First-principles data

ZnAg2SiTeSe3 in Cm by r2SCAN+rVV10 -> density 5.59 g/cm³, energy above competing phases 86 meV/atom, cohesive energy 3.27 eV/atom
Sn2Rb2O3 in R-3m by r2SCAN+rVV10 -> density 4.76 g/cm³, energy above competing phases -53 meV/atom, cohesive energy 4.04 eV/atom